HSE06 with r2SCAN's spin-orbit shift run on ZrSSe/MoxW1−xSe2 (x = 0.5) heterobilayer finished: calculated lower sheet's gap = 1.76 eV, calculated upper sheet's gap = 1.38 eV
HSE06 with r2SCAN's spin-orbit shift run on WS2 on PtSe2 finished: calculated lower sheet's gap = 1.74 eV, calculated upper sheet's gap = 2.04 eV
HSE06 with r2SCAN's spin-orbit shift run on ZnPS3 on SnS2 finished: calculated lower sheet's gap = 2.46 eV, calculated upper sheet's gap = 3.43 eV
HSE06 with r2SCAN's spin-orbit shift run on PtTe2/PtSeTe heterobilayer finished: calculated lower sheet's gap = 1.13 eV, calculated upper sheet's gap = 0.646 eV
HSE06 with r2SCAN's spin-orbit shift run on BiTeBr on phosphorene (remark: unreliable, as it has next to no gap) finished: calculated lower sheet's gap = 1.55 eV